- HfO₂ (polar orthorhombic, Pca2_1) with Ce on 6.25% of cation sites, dopants filling adjacent cation planes in turn, the planes perpendicular to the orthorhombic c axis of the polar phase, fully relaxed Hf₃₀Ce₂O₆₄ supercell: DFT-PBEsol (remark: not checked against measurements) ⟨ε_∞⟩ 5.32
- abstraction reaction SiH₃N(CH₃)₂ + H → SiH₂N(CH₃)₂ + H₂ in the gas phase: transition-state theory with Eckart tunneling on r²SCAN-D4//ωB97X-D3(BJ) log₁₀ of the second-order rate constant (cm³ molecule⁻¹ s⁻¹) in the infinite-pressure limit at 100 °C -8.9, log₁₀ of the second-order rate constant (cm³ molecule⁻¹ s⁻¹) in the infinite-pressure limit at 200 °C -9.1, log₁₀ of the second-order rate constant (cm³ molecule⁻¹ s⁻¹) in the infinite-pressure limit at 300 °C -9.3, log₁₀ of the second-order rate constant (cm³ molecule⁻¹ s⁻¹) in the infinite-pressure limit at 400 °C -9.4
- gas-phase formation of SiHCl₂SiCl₃ and H₂ from SiH₂Cl₂ and SiHCl₃ by silylation: transition-state theory with Eckart tunneling on CCSD(T)//ωB97X-D3(BJ) (remark: not checked against measurements) log₁₀ of the second-order rate constant (cm³ molecule⁻¹ s⁻¹) in the infinite-pressure limit at 100 °C -54.4, log₁₀ of the second-order rate constant (cm³ molecule⁻¹ s⁻¹) in the infinite-pressure limit at 200 °C -46.0, log₁₀ of the second-order rate constant (cm³ molecule⁻¹ s⁻¹) in the infinite-pressure limit at 300 °C -40.5, log₁₀ of the second-order rate constant (cm³ molecule⁻¹ s⁻¹) in the infinite-pressure limit at 400 °C -36.5
- a single Mo adatom on Rh(110): transition-state theory on r²SCAN+rVV10 with PBEsol's prefactor (remark: this method missed its lab check on barriers; the adatom is metastable, as it's lower once it enters or rearranges the surface; the slab's magnetism may be an artefact; the prefactor is assumed, and may be tenfold off) site-exchange rate per path with a top-layer atom, 25 °C 2.9e+06 s⁻¹, site-exchange rate per path with a top-layer atom, 100 °C 4.4e+07 s⁻¹, site-exchange rate per path with a top-layer atom, 250 °C 9.4e+08 s⁻¹, site-exchange rate per path with a top-layer atom, 400 °C 5.2e+09 s⁻¹
- Si(OMe)4 adsorbed on α-cristobalite SiO2(101) with 4.9 single silanols per nm², molecular adsorption, coverage 0.61 nm⁻²: rev-vdW-DF2//r²SCAN+rVV10 (remark: the same calculation in r2SCAN+rVV10 missed its lab check) E_ads (negative for stable adsorption) -0.91 eV
- amorphous 3:2:1 indium-gallium-zinc oxide, Ga atom (neighbours O at 1.82, 1.85, 1.85 and 1.86 Å; nearest metal Ga at 2.90 Å; 2.41 Å from the defect) at interstitial H (charge +1; as a hydroxyl; nearest metals Ga at 2.4 Å, Zn at 2.5 Å, Ga at 3.1 Å, In at 3.2 Å and Zn at 3.7 Å): DFT (r2SCAN) (remark: not checked against measurements; a learned potential made the glass; without the cell's charged background, about 0.2 eV higher per unit of positive charge; with the core hole its sign may differ) initial-state contribution to the Ga 1s binding energy shift from the average over Ga atoms in the defect-free film 0.29 eV, initial-state contribution to the Ga 1s binding energy shift, referenced to the same atom with no defect present 0.32 eV
- bare Cu(111), surface Cu atom (bonded to 9 Cu, and to I of the adsorbate; level with the adsorbate-free surface's top heavy atom; one of 6 alike) beside intact adsorbed ZrI4, coverage 1.14 per nm²: RPBE ΔSCF on r²SCAN+rVV10 geometries (remark: its lab check passed, but had no case like this) Cu 2p3/2 core-electron binding energy (CEBE) from E_F on a scale anchored to one measured line 932.69 eV, Cu 2p3/2 core-level shift with respect to the substrate line -0.12 eV
- diamond cubic Si (Fd-3m), interstitial C next to interstitial O, charge 0, Cs symmetry, local vibrational mode: the 2nd highest of 5: DFT (r2SCAN) Δω_harm (¹²C→¹³C at defect C) -24.6 1/cm